Calculated properties

r2SCAN meta-GGA run on Ir4Pt6Ni2CuAu3 [No. 1], at 6 GPa finished: d_max from Pt to its first coordination shell = 2.931 angstrom, ΔV/V_0 = -2.264 %
r2SCAN meta-GGA run on Ru3Pt2Ag [Cm], +0.5% biaxial strain in the (001) plane finished: d_max from Pt to its first coordination shell = 2.849 angstrom, lattice strain perpendicular to the (001) planes = -0.353 %
r2SCAN meta-GGA run on WNi5PtCu5 [No. 8], at 2.5 GPa finished: d_max from Pt to its first coordination shell = 2.626 angstrom, ΔV/V_0 = -1.165 %
r2SCAN meta-GGA run on PtPdSi [No. 38], -1.5% uniaxial strain along [100] finished: d_max from Pt to its first coordination shell = 2.910 angstrom, average transverse strain = 0.592 %
r2SCAN meta-GGA run on Nb2PtPd3 [No. 25], +1.5% biaxial strain in the (100) plane finished: d_max from Pt to its first coordination shell = 2.878 angstrom, lattice strain perpendicular to the (100) planes = -1.294 %
r2SCAN meta-GGA run on PdPt5 [No. 12], -1.5% uniaxial strain along [010] finished: d_max from Pt to its first coordination shell = 2.815 angstrom, average transverse strain = 0.560 %
r2SCAN+D3(BJ) run on PtS2Cl6 [No. 2], at 4 GPa finished: d_max from Pt to its first coordination shell = 2.295 angstrom, ΔV/V_0 = -14.13 %
r2SCAN meta-GGA run on B19 TiPt, +2% biaxial strain in the (100) plane finished: d_max from Pt to its first coordination shell = 2.924 angstrom, lattice strain perpendicular to the (100) planes = -1.732 %